Computed values

PbV2O6 (space group C2/m) / r2SCAN+rVV10 / frequency of the highest phonon mode 1020 cm-1 / maximum ω$_{LO}$(Γ) 1020 cm-1 / ⟨ω$_{ph}$⟩ 376 cm-1 / Debye temperature from the mean phonon frequency 722 K / max. phononic bandgap width 41 cm-1 / zero-point vibrational energy (ZPVE) 70.0 meV atom⁻¹
AlFe$_7$ (space group I4/mmm) / DFT-PBEsol / intrinsic resistivity at 300 K 48.0 uOhm cm